Calculated properties

We ran DFT-HSE06 on PtAu (Pmmn, orthorhombic) (remark: doubtful: it includes the strain energy of another functional's geometry) and found that its E − E(CuPt-type) is 35.14 meV atom⁻¹.

When Fe$_5$Ga (C2/m, monoclinic) (uniaxially strained by +0.8% along [010]) is calculated with DFT-r2SCAN, the longest Fe–neighbour distance in the first coordination sphere is 2.956 Å and the avg. transverse strain ε$_T$ is -0.199 %.

When Lu$_2$Mn$_3$NiGe$_4$ (C222, orthorhombic) is calculated with DFT-PBEsol, the length of lattice vector a is 5.478 Å, the b-axis length is 10.33 Å, the unit-cell parameter c is 5.480 Å, the density ρ is 9.252 g/cm³ and the ⟨d$_{NN}$⟩ is 2.480 Å.

We ran revTPSS on MnFe$_3$ (Pm$\bar{3}$m, cubic) and found that its enthalpy of formation is 0.27 eV per atom.

When Mg$_2$ZnCdTe$_4$ (Pm, monoclinic) ((001) in-plane biaxial strain of +1.2%) is calculated with DFT-PBEsol, the energy relative to the unstrained structure is 1.747 meV atom⁻¹ and the mean in-plane stress σ$_∥$ (positive = tensile) is 0.725 GPa.

We ran B3PW91 on MgAg$_2$TiS$_4$ (I$\bar{4}$2m, tetragonal) and found that its calculated E$_g$ (direct) is 2.814 eV.

When Sn2PbSi5 (Cm) is calculated with DFT (LDA), the Θ$_D$ (elastic) is 342.1 K.

We ran mBEEF on Hf$_2$PdSb$_3$ (P$\bar{4}$m2, tetragonal) and found that its mean atomic volume is 21.3 A^3/atom.

We ran EAM (force field) on TaNi$_4$ (I4/m, tetragonal) and found that its elastic stiffness constant C$_{44}$ is 117.0 GPa, its Hill-averaged Poisson ratio is 0.322, its v$_L$ (polycrystal) is 5.205 km s⁻¹, its polycrystalline transverse sound velocity is 2.667 km s⁻¹ and its Θ$_D$ (elastic) is 392.1 K.

When Sn$_2$TeMoS$_8$ (P3m1, trigonal) is calculated with r²SCAN+rVV10 (remark: without LO-TO splitting), the highest-frequency Γ mode without LO–TO splitting is 398 cm-1.

When NaSbSe2 (R-3m) (-0.75% biaxial strain in the (11-20) plane) is calculated with DFT-r2SCAN, the energy relative to the unstrained structure is 0.747 meV atom⁻¹ and the mean in-plane stress σ$_∥$ (positive = tensile) is -0.626 GPa.

We ran DFT-PBEsol on Sn4CGe3 (P3m1) (remark: without LO-TO splitting) and found that its highest-frequency Γ mode without LO–TO splitting is 524 cm-1.

We ran PET-OMAD-S (machine-learned potential) on TlCdRhCl6 (P312) (remark: without LO-TO splitting) and found that its highest-frequency Γ mode without LO–TO splitting is 313 cm-1.

When Al$_2$AsSb (P4/nmm, tetragonal) is calculated with DFT (LDA), the calculated band-gap energy is 0.00 eV.

We ran rMGGAC on IrTeCl (P3m1, trigonal) and found that its calculated band-gap energy is 1.78 eV.

When Li$_3$TaTe$_4$ (P$\bar{4}$3m, cubic) is calculated with mBJ, the m$_e$* is 1.55 mₑ.